formula	symmetry	case	functional	result
YGa2	P6/mmm	-	PBEsol	ρλ perpendicular to the c-axis 13.19 10⁻¹⁶ Ω m²; c-axis resistivity scaling figure of merit (ρ_0λ) 17.23 10⁻¹⁶ Ω m²; Voigt-Reuss-Hill Poisson ratio ν_VRH 0.209; longitudinal wave velocity of the polycrystalline aggregate 5.047 km s⁻¹; transverse sound velocity v_t of the polycrystalline aggregate 3.061 km s⁻¹; Debye temperature Θ_D from the average sound velocity 369.8 K
hcp zinc metal	P6₃/mmc	-	PBEsol	ρλ perpendicular to the c-axis 9.901 10⁻¹⁶ Ω m²; c-axis resistivity scaling figure of merit (ρ_0λ) 6.842 10⁻¹⁶ Ω m²
Al₂PtRh	P4/mmm	-	PBEsol	ρλ perpendicular to the c-axis 7.442 10⁻¹⁶ Ω m²; c-axis resistivity scaling figure of merit (ρ_0λ) 23.76 10⁻¹⁶ Ω m²
γ-titanium monoaluminide	-	at 6 GPa	r2SCAN	ρλ perpendicular to the c-axis 8.241 10⁻¹⁶ Ω m²; c-axis resistivity scaling figure of merit (ρ_0λ) 10.45 10⁻¹⁶ Ω m²